Calculated properties

N₄NbTiZr₂ (space group P4mm) | HSE | computed band gap: 0.00 eV